Calculated properties

LAK on r²SCAN geometries predicts that SiGe (space group F-43m) doped with 3.7×10²⁰ cm⁻³ Mn occupying 1.56% of the Ge sublattice (periodically doped ordered alloy, neutral impurities, r2SCAN cell parameters from before doping, excluding SOC) (remark: not checked against measurements; its carriers are neither clearly free nor bound; the valence band edge is ill-defined) has a calculated average energy of the spin-majority Mn d gap state, referenced to the valence-band maximum of 0.13 eV, a calculated lower edge of the majority-spin in-gap Mn d band relative to the VBM of 0.05 eV, a calculated top of the majority-spin Mn d level in the gap above the valence band edge of 0.40 eV, an electron filling of the spin-majority Mn d-derived gap level of 65 % and a Mn-projected weight of the spin-majority Mn d gap state of 29 %.